Computed values

We ran DFT-PBEsol on Ga₂AlAs₃ (gallium aluminum arsenide) (#44) and found that its lowest zone-center optical phonon frequency (negative if imaginary) is 74.68 cm^-1.